Crystal	Symmetry	Case	Functional	Remark	Result
Rb₂ReOF₄	Cmcm, #63	-	DFT-r2SCAN	-	magnetization M 0.00 Bohr magnetons per atom
CaPbF6	R-3	-	r2SCAN+rVV10	-	formation energy from the elements -2.93 eV per atom
PrFe₂Si₂	I4/mmm, #139	-	DFT-r2SCAN	4f moments left out	largest local moment 2.68 Bohr magnetons; saturation magnetic polarisation J_s 0.71 T; magnitude of the spin polarisation of the Fermi-level density of states 6 %; energy gain of the FM state over the most stable alternative spin configuration 18 meV per magnetic atom
Rb2PdS2	Immm	-	optB86b-vdW	-	volumetric mass density 4.38 g/cm3; E_hull (compound itself excluded from the hull) -68 meV/atom
RbCuMnF₆	P1̄, #2	-	r2SCAN+U	the magnetic order is undecided	magnetization M 0.33 Bohr magnetons per atom
LaMg₃Sb₃	R3̄, #148	start: HSE06	GW (G₀W₀@HSE06)	-	calculated band gap 1.25 eV
Ta3Fe2Si3C	P63/mcm	no spin	DFT-PBE	-	volume per atom 12.9 Å³ per atom
ordered Sr₀.₅Ca₀.₅Se	R3̄m, #166	-	r2SCAN+rVV10	-	formation energy from the elements -2.35 eV per atom